Simulation summary

At the PBEsol level, Pb₂ZrTiO₆ (PZT 50/50) (P4/mmm, no. 123) shows a hole mass (harmonic mean over directions) of 0.433 m_e. At the r2SCAN level, Zn6S5Se (P3m1) shows a hole mass (harmonic mean over directions) of 0.464 m_e. At the r2SCAN level, Ga5 In1 N6 (P3m1, no. 156) (-1% isotropic strain within the (0001) plane) shows a hole mass (harmonic mean over directions) of 0.606 m_e, an energy relative to the unstrained cell of 3.077 meV/atom and a mean in-plane stress, positive in tension of -4.136 GPa. According to r2SCAN, GeZrO4 (Pc) (on the lattice of HfZrO4) (remark: doubtful) has a hole mass (harmonic mean over directions) of 2.442 m_e. At the PW91 level, Ge1 O8 Si2 Zr1 (C2, no. 5) (-3% isotropic strain within the (100) plane) (remark: doubtful) shows a hole mass (harmonic mean over directions) of 2.946 m_e. At the PBE level, S3 Te1 Zn4 (Cm, no. 8) (at a pressure of 2 GPa) (remark: doubtful) shows a hole mass (harmonic mean over directions) of 0.337 m_e. At the PBE level, Hf1 S8 Zr3 (I4̄2m, no. 121) shows a hole mass (harmonic mean over directions) of 0.477 m_e. According to LDA, Al1 Ga1 La2 O6 (C2/m, no. 12) (remark: doubtful) has a hole mass (harmonic mean over directions) of 1.496 m_e.